formula, symmetry, system, functional, lowest zone-centre optic mode frequency (negative when imaginary) [cm-1]
In₄AgNi₂, R-3m, -, SevenNet-0 (machine-learned potential), 52.78
C₂H₆Br₅SeTa, Cmc2₁, at 4 GPa, PET-OMat-S+D3(BJ) (machine-learned potential), 16.10